DFT results

[r²SCAN] beta-Si3N4 [P63/m], C on N's site next to interstitial O, charge +1, Cs symmetry, local vibrational mode: the highest of 2, mainly a stretch of O-C: kinetic energy distribution (KED) fraction for the C atom in the defect = 0.50, kinetic energy distribution (KED) fraction for the O atom in the defect = 0.49, angle between the c axis and the displacement of the defect C atom = 89 °
[r²SCAN] 4H-silicon carbide, point defect F_i, 4H polytype, charge -1, C3v symmetry, local vibrational mode: the highest of 2 found about its light atoms, mostly of atoms other than the defect's F (remark: further local modes may be missing; may lie within the host's longitudinal optical band): fraction of the mode's kinetic energy on a C atom 2.26 Å from the defect's F atom (larger fraction of 2 such atoms) = 0.26, lesser of the fractional contributions to the mode kinetic energy from the 2 C neighbours 2.26 Å away from the F of the defect = 0.24, kinetic energy distribution (KED) fraction for one carbon atom 2.27 Å from the defect's fluorine = 0.22
[r²SCAN] diamond cubic silicon, O_i-F_i, charge +1, C1 but nearly Cs symmetry, local vibrational mode: the highest of 3, an asymmetric Si-O-Si stretch: kinetic energy distribution (KED) fraction for the O atom in the defect = 0.78, kinetic energy distribution (KED) fraction for one silicon atom 1.61 Å from the defect's oxygen = 0.15, kinetic energy distribution (KED) fraction for one silicon atom 1.66 Å from the defect's oxygen = 0.06, displacement angle θ relative to ⟨111⟩ (defect O) = 14 °
[r²SCAN] alpha-quartz SiO2 [P3221], C on O's site next to interstitial K, charge +2, C1 symmetry, local vibrational mode: the only one, in a phonon gap (remark: may lie within the host's longitudinal optical band): kinetic energy distribution (KED) fraction for the C atom in the defect = 0.77, kinetic energy distribution (KED) fraction for one silicon atom 1.93 Å from the defect's carbon = 0.07, fractional contribution to the kinetic energy of the mode from one oxygen atom located 1.52 Å from the defect carbon = 0.07, kinetic energy distribution (KED) fraction for one silicon atom 1.92 Å from the defect's carbon = 0.05, angle between the c axis and the displacement of the defect C atom = 49 °